{"compound": "pseudomorphic Os on the bare Ti-face of TiN(111)", "system": "3 monolayers", "method": "r2SCAN+rVV10", "remark": "the slab's magnetism may be an artefact", "work function [eV]": 4.97, "shortest distance from the first layer to substrate Ti [Å]": 2.76, "Bader charge per atom of the first layer [e]": -0.70, "magnitude of the top layer's Hirshfeld spin moment per atom [μB]": 0.00, "top layer's d-band centre relative to the Fermi level [eV]": -1.56}
{"compound": "2×1-reconstructed Si(100) slab with both atoms of every dimer singly F-terminated", "system": "Mo atom (bonded to 2 O and 2 Cl) of intact adsorbed MoO2Cl2, coverage 0.85 per nm²", "method": "r2SCAN on r2SCAN+rVV10 geometries", "remark": "a bond of the surface opens", "Bader charge of Mo (ground state) [e]": 2.06}
{"compound": "gaseous Zr(MeCp)2(OMe)", "system": "name: methoxobis(methylcyclopentadienyl)zirconium", "method": "ωB97X-D3(BJ)", "zero-point energy [eV]": 7.265}
{"compound": "titanium(III) nitride (TiN)", "space_group": "Fm-3m, no. 225", "system": "ruthenium diffusing by the vacancy mechanism, on N's site, paired with a vacancy of N", "method": "RPBE on r2SCAN geometries", "remark": "the same calculation in r2SCAN missed its lab check", "activation energy of diffusion at a fixed vacancy concentration [eV]": 2.32}